{"compound": "Zr(NMe2)4 adsorbed on hydroxylated α-Al2O3(0001), with 15.3 bridging OH per nm²", "system": "coverage 0.73 per nm², intact", "method": "r²SCAN+rVV10", "min. d(Zr–O), adsorbate Zr to surface O [angstrom]": 2.49, "closest H···N hydrogen-bonding contact, surface O-H as donor [angstrom]": 1.76, "largest change in zirconium-nitrogen bond length on adsorption [angstrom]": 0.068, "largest change in carbon-nitrogen bond length on adsorption [angstrom]": 0.013}